A neutral Ba interstitial in BaPbHf2O6 in Amm2 (30-atom cell, from the pure elements) was studied in LDA (remark: doubtful: it includes the strain energy of another functional's geometry), where its E_f equals 0.60 eV.
Within PBEsol, a neutral C monovacancy (next to 3 Cr and 3 Ti) in Ti3CrC4 in R-3m (32-atom cell, from the pure elements) is found to have an E_f of -0.31 eV.
A neutral Cs monovacancy (site 1 of 2) in Cs2Sn2O3 in R-3m (28-atom cell, from the pure elements) was studied in HSE06 (remark: doubtful: it includes the strain energy of another functional's geometry), where its E_f equals 2.80 eV.
A neutral F monovacancy in SrVZnF6 in P312 (27-atom cell, from the pure elements) was studied in SOGGA (remark: doubtful: it includes the strain energy of another functional's geometry), where its E_f equals 4.46 eV.
A neutral Ba monovacancy (13-fold site) in Ba4Ag2Ga in R-3m (28-atom cell, from the pure elements) was studied in r2SCAN, where its E_f equals 1.84 eV.
Within r2SCAN, neutral interstitial Ag in Au5Ag4 in I4/mmm (27-atom cell, Au-rich) is found to have an E_f of 4.92 eV.
Within HSE06, a neutral In vacancy (site 4 of 4) in In4Ga3As6Sb in R3m (42-atom cell, from the pure elements) (remark: doubtful: it includes the strain energy of another functional's geometry) is found to have an E_f of 3.90 eV.
Neutral Cu in an interstitial position in CdHg4ZnS6 in Cm (36-atom cell, from the pure elements) was studied in PBEsol (remark: doubtful), where its E_f equals 1.31 eV.